First-principles data

Task: estimate the RPA@PBEsol//r2SCAN+rVV10 result for acetylacetone (enol) adsorbed on hydroxylated monoclinic HfO2(001), with 7.6 bridging OH per nm² (intact molecule, surface coverage 0.95 nm^-2) (remark: not checked against measurements; at best metastable, as a reacted form is lower in r2SCAN+rVV10).
Answer: ΔE_ads (negative means binding) -1.00 eV

Task: estimate the rev-vdW-DF2 result for N2 adsorbed on bare Mo(110) (coverage 0.89 per nm², intact) (remark: the same calculation in r2SCAN+rVV10 missed its lab check).
Answer: ΔE_ads (negative means binding) -1.62 eV